First-principles data

[hybrid DFT (HSE06)] monoclinic Ag2W5S12 [P2]: calculated band gap = 1.89 eV
[hybrid DFT (HSE06)] Ge [P2/m]: calculated band gap = 0.00 eV